| Crystal | Symmetry | System | Theory | Remark | Result |
|---|---|---|---|---|---|
| Ti2Ta | - | (10-11)-oriented slab, about 9 Å thick, with Hf for the outermost Ti | SOGGA | - | N(E) within ~0.2 eV of EF 1.498 states/eV per atom |
| hexagonal Sc6AgTe2 | P-62m | - | r2SCAN | - | N(E) within ~0.2 eV of EF 0.983 states/eV per atom |
| CaIr2Sn2 | P4/nmm | (110) surface, 8.7 Å film | LDA | - | N(E) within ~0.2 eV of EF 0.574 states/eV per atom |
| trigonal CaAu2AgZn2 | P-3m1 | (10-10) surface, 7.7 Å film | LDA | doubtful | N(E) within ~0.2 eV of EF 0.311 states/eV per atom |
| tetragonal MoCuAl4 | P4/mmm | - | r2SCAN | - | N(E) within ~0.2 eV of EF 0.446 states/eV per atom |
| cubic Rh3Ni | Pm-3m | - | r2SCAN | - | N(E) within ~0.2 eV of EF 0.905 states/eV per atom; near-EF spin polarization -31.68 %; max. atomic spin moment ms 0.959 Bohr magnetons |
| monoclinic Fe3Pt2Pd | P2/m | (0 0 1) surface, 6.5 Å film | PBEsol+SOC | - | N(E) within ~0.2 eV of EF 0.934 states/eV per atom; max. atomic spin moment ms 2.992 Bohr magnetons; maximum absolute local orbital moment 0.110 Bohr magnetons |
| hexagonal HfRhAs | P-62m | (10-10) surface, 22.9 Å film | r2SCAN | - | N(E) within ~0.2 eV of EF 0.414 states/eV per atom |
| cubic Se (selenium) | Pm-3m | (1 1 1) surface, 16.1 Å film | r²SCAN+D3(BJ)-ATM | doubtful | N(E) within ~0.2 eV of EF 0.530 states/eV per atom |
| monoclinic Sc2Fe2CSn2 | C2/m | - | vdW-DF | - | N(E) within ~0.2 eV of EF 0.612 states/eV per atom; near-EF spin polarization 1.77 %; max. atomic spin moment ms 2.278 Bohr magnetons |
| tetragonal Cu8Al | I4/mmm | - | PBEsol | - | N(E) within ~0.2 eV of EF 0.328 states/eV per atom; isotropic shear modulus μ (Hill approximation) 56.36 GPa; aggregate Young's modulus Y (VRH) 151.4 GPa; elastic stiffness c11 264.8 GPa; elastic stiffness c12 78.83 GPa; elastic stiffness c13 141.0 GPa |
| rhombohedral YNiAl4Ge2 | R-3m | (11-20) surface, 8.1 Å film | PBEsol | - | N(E) within ~0.2 eV of EF 0.440 states/eV per atom |